Simulation summary

[PBEsol] ordered SnSe₀.₅Te₀.₅ (No. 123) (remark: without LO-TO splitting): highest optical phonon frequency at Γ = 95 cm⁻¹
[PET-OMAD-S+D3(BJ) (machine-learned potential)] ordered In₀.₅Ga₀.₅Te (No. 164) (remark: without LO-TO splitting): highest optical phonon frequency at Γ = 250 cm⁻¹
[r2SCAN] ScCu₂InO₄ (No. 164) (remark: without LO-TO splitting): highest optical phonon frequency at Γ = 737 cm⁻¹
[r2SCAN] ordered CdS₀.₅Se₀.₅ (No. 160) (remark: without LO-TO splitting): highest optical phonon frequency at Γ = 263 cm⁻¹
[PET-OMat-S (machine-learned potential)] Ge2SnSe2Te (Imm2) (remark: without LO-TO splitting): highest optical phonon frequency at Γ = 171 cm⁻¹
[PBEsol] Ga₂BC₂ (No. 139) (remark: without LO-TO splitting): highest optical phonon frequency at Γ = 1528 cm⁻¹
[PBEsol] ZrNbN₂ (No. 187) (remark: without LO-TO splitting): highest optical phonon frequency at Γ = 650 cm⁻¹
[PET-OMAD-S (machine-learned potential)] hexagonal K₃Sb, external pressure of 3 GPa (remark: without LO-TO splitting): highest optical phonon frequency at Γ = 168 cm⁻¹